Calculated properties

Calculations on TaAg2KSe4 [Ama2, No. 40] with DD-r2SCANH with spin-orbit coupling yield a difference between the lowest direct and fundamental band gaps (E_dir − E_g) in DD-r2SCANH of 0.02 eV. Calculations on AgCu2TaS4 [P-42m] with DD-r2SCANH with spin-orbit coupling yield a difference between the lowest direct and fundamental band gaps (E_dir − E_g) in DD-r2SCANH of 0.57 eV.